First-principles data

We ran HSE on a neutral selenium vacancy (site 1 of 2) in Cu5AsSe6 in C2/m (36-site supercell, all Δμ = 0 relative to the elemental phases) (remark: doubtful: it includes the strain energy of another functional's geometry) and found that its defect formation energy is 0.0 eV.
We ran r2SCAN+rVV10 on a neutral germanium interstitial in Ge2Sb4STe7 in Pm (28-site supercell, all Δμ = 0 relative to the elemental phases) and found that its defect formation energy is 1.8 eV.